First-principles data

compound & space group & system & method & remark & result \\
\hline
2H-MoTe2 & P63/mmc, hexagonal & two-dimensional crystal, 4-layer & LDA & doubtful & harmonic average of the effective mass of holes over crystal directions 1.675 m0 \\
Al3B2InN6 & P1, triclinic & - & PBEsol & - & harmonic average of the effective mass of holes over crystal directions 0.925 m0; arithmetic mean of the Voigt and Reuss shear moduli 139.2 GPa; polycrystalline Young's modulus (Hill) 348.1 GPa; maximum phonon frequency at Γ (simulation cell) 920.5 cm⁻¹; formation energy referenced to the Cm phases of AlInN2 and AlBN2 46.62 meV/atom; VRH Poisson's ratio 0.250 \\
Cd2O8Sn3 & C2/m, monoclinic & - & PBE & doubtful & harmonic average of the effective mass of holes over crystal directions 2.952 m0 \\
Ge4SSeTe2 & P21/m, monoclinic & - & LDA & - & harmonic average of the effective mass of holes over crystal directions 0.141 m0 \\
Ge6SSe7Sn2 & Cm, monoclinic & - & rev-vdW-DF2 & - & harmonic average of the effective mass of holes over crystal directions 0.303 m0; formation energy referenced to the Pm phases of SnGe3Se4 and SnGe3S4 2.807 meV/atom \\
BiSbTe3 & R3m, rhombohedral & two-dimensional crystal, 3-layer & LDA & - & harmonic average of the effective mass of holes over crystal directions 0.370 m0 \\
CdMg2O6Zn3 & R3, rhombohedral & - & RPBE & doubtful & harmonic average of the effective mass of holes over crystal directions 0.689 m0 \\
As3SbSc4Se8Te4 & R3m, rhombohedral & - & LDA & - & harmonic average of the effective mass of holes over crystal directions 0.151 m0; formation energy referenced to the R3m phases of ScSbSe2Te and ScAsSe2Te 2.904 meV/atom \\
Ge2IN & Pmn21, orthorhombic & - & PBE & - & harmonic average of the effective mass of holes over crystal directions 0.421 m0 \\
MoPtSe6Sn & R3, rhombohedral & two-dimensional crystal, 2-layer & LDA & doubtful: the cells may differ in a second way, such as a distortion that only some of them made, so their differences needn't come from the stated change & harmonic average of the effective mass of holes over crystal directions 0.954 m0 \\
AlGaN4ScY & Pm, monoclinic & - & r²SCAN+D3(BJ) & doubtful & harmonic average of the effective mass of holes over crystal directions 1.304 m0 \\
In2AlGaO6 & R3 & - & RPBE & - & harmonic average of the effective mass of holes over crystal directions 1.718 m0 \\